DFT results

Al2TeO6 [P42/mnm] | r²SCAN | formation energy -2.38 eV per atom
Zr2GeTe [R3m] | r2SCAN+rVV10 | formation energy -0.99 eV per atom
ordered BeSiSb<sub>1.5</sub>P<sub>0.5</sub> [C2] | r2SCAN+rVV10 | formation energy -0.04 eV per atom
Mn-Pt compound Mn<sub>3</sub>Pt<sub>5</sub> [Cmmm] | r²SCAN | formation energy -0.64 eV per atom
Mg-V-Rh compound Mg<sub>5</sub>VRh<sub>6</sub> [Cmmm] | r²SCAN | formation energy -0.53 eV per atom
double perovskite WCuSr<sub>2</sub>O<sub>6</sub> | r2SCAN+U | formation energy -2.50 eV per atom
Tm-Ni-Pd compound Tm<sub>5</sub>Ni<sub>2</sub>Pd [I4/mcm] | r²SCAN | formation energy -0.50 eV per atom
scandium sulfide Sc<sub>3</sub>S<sub>4</sub> [Cmmm] | r²SCAN | formation energy -2.21 eV per atom
Li<sub>2</sub>KBO<sub>3</sub> [Pnma] | r2SCAN+rVV10 | formation energy -2.35 eV per atom
Y-Co-Bi compound Y<sub>6</sub>CoBi<sub>2</sub> [Imm2] | r2SCAN+rVV10 | formation energy -0.56 eV per atom
Er<sub>2</sub>S<sub>3</sub>O<sub>12</sub> [Pbcn] | HSE | formation energy -2.28 eV per atom
AlTi<sub>4</sub>CO<sub>2</sub> [P6<sub>3</sub>/mmc] | r²SCAN | formation energy -1.76 eV per atom
Al<sub>2</sub>GeSe [I-42d] | HSE06+D3 | formation energy -0.37 eV per atom
CdZn2S3 [Cc] | r²SCAN | formation energy -0.92 eV per atom
NaMgAl3 [I-4m2] | r²SCAN | formation energy 0.07 eV per atom
thallium yttrium telluride TlYTe<sub>4</sub> [P4/nbm] | r²SCAN | formation energy -0.82 eV per atom